## LaSm3N4 in Pm-3m, -2.4% uniaxial strain along [110]
r²SCAN results
net magnetic moment: 1.9 μB/atom

## MnRh3O8 in R-3m
r²SCAN+rVV10 results
remark: doubtful
reflectance at 589 nm: 22.17 %
refractive index at 589 nm: 2.578
extinction coefficient at 589 nm: 0.669
refractive index at 193 nm: 1.725
extinction coefficient at 193 nm: 1.637

## BeMg3S4 in I-42m, on the lattice of BeCd3S4
r²SCAN results
hole mass (harmonic mean over directions): 0.684 m_e
shear modulus (Hill average): 28.18 GPa
Young's modulus (Hill average): 70.73 GPa
elastic constant C11: 74.20 GPa
elastic constant C12: 34.73 GPa

## Ru3Rh4Co in Amm2
r²SCAN results
lattice constant a: 3.773 Å
lattice constant b: 7.537 Å
lattice constant c: 7.550 Å
density: 11.97 g/cm³
mean distance to the nearest neighbour: 2.628 Å